Calculated properties

[r2SCAN] Ti2CoRu2IrAl2 (R3m): shear modulus = 141 GPa, E-modulus = 352 GPa
[a photodiode's simulation (drift-diffusion, with HSE06's gap and carriers and r2SCAN+rVV10's spectrum)] CaPb4Te5 (C2/m), wavelength: 850, thickness: 600, diameter: 5, bias: 1.2, gap: HSE06, bands: hse06: photodiode 3 dB bandwidth = 32.97 GHz, quantum efficiency at a wavelength of 850 nm = 100 %, bandwidth-efficiency product = 32.97 GHz, saturation photocurrent per unit area = 18150.6 A/cm²
[r2SCAN+rVV10] nitrosonium hexafluorophosphate ((NO)(PF6)) (Cc): magnetic moment per atom = 0.00 μB per atom
[r2SCAN] CrWO4 (P-421m) (remark: without scattering by spins): BTE-calculated LTC along the a axis at room temperature using r2SCAN = 18.80 W/m·K, b-axis κl at room temperature obtained by solving the BTE with the r²SCAN functional = 18.80 W/m·K, lattice thermal conductivity along the c axis at room temperature (BTE, r2SCAN) = 13.61 W/m·K, isotropic average of the lattice thermal conductivity tensor at room temperature without isotopic disorder (phonon Boltzmann equation, r2SCAN meta-GGA) = 17.24 W/m·K, phonon thermal conductivity κph in the direction where it is highest, from the Boltzmann equation with r2SCAN at room temperature = 18.80 W/m·K
[r2SCAN] Zr5Si4 (P4_12_12): density = 5.67 g/cc, energy above the lowest-energy combination of other phases = 0 meV atom⁻¹, cohesive energy = 6.19 eV atom⁻¹, N(EF) = 0.52 per eV per atom; vs lab value: density = 5.682 g/cm³ (X-ray)
[r2SCAN] V3C2P (P63/mmc): root-mean-square Fermi speed ⟨v_F²⟩^(1/2) = 3.40 10⁵ m/s, intraband plasma frequency for a-axis polarisation = 4.33 eV, plasma frequency ωp along b = 4.33 eV, plasma frequency ωp along c = 4.75 eV
[r2SCAN+U] CaCuPt2O6 (C2/m) (remark: without scattering by spins): κL along a at room temperature (BTE, r2SCAN+U) = 16.99 W/m·K, κ_lat,b (300 K, BTE, r²SCAN+U) = 16.16 W/m·K, phonon thermal conductivity in the c direction at room temperature from the BTE with r2SCAN+U force constants = 6.54 W/m·K, maximum directional κL at room temperature from the r2SCAN+U phonon Boltzmann transport equation = 17.00 W/m·K, average lattice thermal conductivity of the isotopically pure crystal at room temperature (BTE, r2SCAN+U) = 12.91 W/m·K
[HSE06] Be5Si2N6 (Cm), no spin: computed minimum direct band gap = 4.51 eV, density = 3.07 g/cc
[r2SCAN+rVV10] Mg2Zn2Te3I2 (I-4m2): bulk modulus = 24 GPa
[r2SCAN] zircon-type yttrium orthovanadate: shear modulus = 53 GPa, E-modulus = 141 GPa; vs lab value: Young's modulus = 133 GPa
[r2SCAN] Cu3AsS3 (P2_13): density = 4.44 g/cc, energy above the lowest-energy combination of other phases = 67 meV atom⁻¹, cohesive energy = 3.57 eV atom⁻¹; vs lab value: Cu3AsS3 (I-43m): density = 4.5 g/cm³ (approximate)
[r2SCAN+rVV10] Pd2Pb5Te2 (R-3m): atomic volume = 28.5 Å^3/atom
[Boltzmann equation in PET-MAD, on a structure that the potential relaxed and DFT didn't] Cs4BiSb3 (P-1), temperature: 300: isotropic average of the lattice thermal conductivity κl at room temperature from MLP-based BTE calculations = 0.31 W/m·K, MLIP-BTE lattice thermal conductivity κL in the best-conducting direction at room temperature = 0.42 W/m·K, min. principal κL (300 K, BTE, MLIP) = 0.21 W/m·K, κL anisotropy (max/min) at room temperature from the phonon BTE with an ML potential = 2.00, MLIP-BTE average κ_lat at room temperature with no isotope scattering = 0.31 W/m·K, average phonon broadening relative to mode frequency at room temperature from the BTE with a machine-learning force field = 4.54 %
[r2SCAN+U] CoAlO3 (R3c): density = 5.22 g/cc, energy above the lowest-energy combination of other phases = 24 meV atom⁻¹
[r2SCAN, from the elastic constants] PtSiS (P2_13): longitudinal sound velocity vl (polycrystalline average) = 5.71 km/s, polycrystalline shear wave velocity vs = 3.27 km/s, Debye temperature θD calculated from elastic constants = 424 K
[r2SCAN] niobium oxytrifluoride (NbOF3) (P2_12_12_1): computed electronic band gap = 4.33 eV